r2SCAN predicts that an O atom (bonded to 3 Ga; 3.11 Å from the defect) at interstitial H (charge +1; as a hydroxyl; nearest metals Ga at 2.3 Å, Ga at 2.3 Å, Ga at 2.5 Å, Ga at 2.5 Å and Ga at 3.1 Å) in amorphous form of Ga<sub>2</sub>O<sub>3</sub> (remark: such values missed their lab check; a learned potential made the glass) has a C_Q(¹⁷O) of 6.45 MHz and an EFG asymmetry parameter η of 0.42.
HSE06 on r2SCAN geometries gives an O atom (bonded to 1 In and 2 Ga; 2.51 Å from the defect) at interstitial H (charge -1; as H on metal; nearest metals Ga at 1.8 Å, In at 2.1 Å, In at 2.4 Å, In at 3.3 Å and Ga at 3.5 Å) in amorphous In-Ga-O with In:Ga = 1:2 (remark: such values missed their lab check; a learned potential made the glass; usually not the lowest form at this charge; includes a lasting rearrangement of the glass) a C_Q(¹⁷O) of 5.69 MHz.
LAK on r2SCAN geometries gives an O atom (bonded to 3 In and 1 Zn at 2.05 to 2.24 Å) in amorphous In-Ga-Zn oxide (In:Ga:Zn = 5:1:6) (defect-free, quenched sample 6) (remark: such values missed their lab check; a learned potential made the glass) a C_Q(¹⁷O) of 2.27 MHz.
HSE06 on r2SCAN geometries gives an O atom (bonded to 1 In, 1 Ga and 2 Zn; 3.13 Å from the defect) at an O vacancy holding two H (charge 0; as two H on metals; the missing O was bonded to 1 Ga and 3 Zn; nearest metals Ga at 1.6 Å, Zn at 2.1 Å, Zn at 2.2 Å, Zn at 2.7 Å and Zn at 3.4 Å) in amorphous phase of In-Ga-Zn-O with 1:3:6 cation stoichiometry (remark: such values missed their lab check; a learned potential made the glass) a C_Q(¹⁷O) of 3.79 MHz.
LAK on r2SCAN geometries predicts that an O atom (bonded to 2 Ga and 2 Zn; 3.68 Å from the defect) at interstitial H (charge -1; as a hydroxyl; nearest metals Zn at 2.3 Å, Zn at 2.4 Å, In at 3.0 Å, Ga at 3.0 Å and In at 3.0 Å) in amorphous InGaZnO4 (cooled at 270 K/ps) (remark: such values missed their lab check; a learned potential made the glass; metals trap two of the electrons, and in HSE06 such forms are almost never as stable as charge +1) has a C_Q(¹⁷O) of -2.83 MHz.
HSE06 on r2SCAN geometries gives an O atom (bonded to 4 Zn; 2.96 Å from the defect) at an O vacancy with one H 3.5 Å away (charge -1; as H on metal; the missing O was bonded to 1 In and 3 Zn; the metals nearest to the vacant site are In at 1.6 Å, Zn at 1.9 Å, Zn at 2.6 Å, Zn at 2.6 Å and Zn at 3.0 Å) in amorphous In-Zn oxide (In:Zn = 1:5) (remark: such values missed their lab check; a learned potential made the glass; metals trap two of the electrons, and in HSE06 such forms are almost never as stable as charge +1; includes a lasting rearrangement of the glass) a C_Q(¹⁷O) of 1.32 MHz.
LAK on r2SCAN geometries gives an O atom (neighbours Ga at 1.87 Å (which has 4 O), Ga at 1.94 Å (4 O), Zn at 2.06 Å (3 O), Zn at 2.07 Å (5 O); 3.0 Å from the defect) at an O vacancy (charge 0; the missing O was bonded to 2 Ga and 1 Zn; nearest metals Zn at 1.3 Å, Ga at 1.6 Å, Ga at 2.8 Å, Ga at 3.2 Å and Ga at 3.5 Å) in amorphous Ga-Zn-O with Ga:Zn = 2:1 (remark: such values missed their lab check; a learned potential made the glass; includes a lasting rearrangement of the glass) a C_Q(¹⁷O) of -2.79 MHz and an EFG asymmetry parameter η of 0.38.
r2SCAN gives an O atom (bonded to 1 In, 1 Ga and 2 Zn; to 1 Ga and 2 Zn without the defect; 2.80 Å from the defect) at an O vacancy with two H 2.1 and 4.1 Å away (charge +2; as one H on metal and a hydroxyl; the missing O was bonded to 1 In and 2 Ga; the metals nearest to the vacant site are Ga at 2.4 Å, In at 2.5 Å, Ga at 2.6 Å, In at 3.2 Å and In at 3.3 Å) in amorphous phase of In-Ga-Zn-O with 3:2:1 cation stoichiometry (remark: such values missed their lab check; a learned potential made the glass) a C_Q(¹⁷O) of -1.38 MHz and an EFG asymmetry parameter η of 0.31.